[r²SCAN+rVV10 with HSE06 band edges] alpha-Sb2Te3, tellurium-site nitrogen, Wyckoff position 6c at (0, 0, 0.21), growth conditions giving the defect its lowest formation energy: formation energy (EF = Eg/2) = 2.56 eV
[DD-RSH-CAM] cubic Zn4TeSe3 (space group P-43m, no. 215), tellurium on the zinc site: PL FWHM (300 K, electron capture, initial charge +1) = 0.39 eV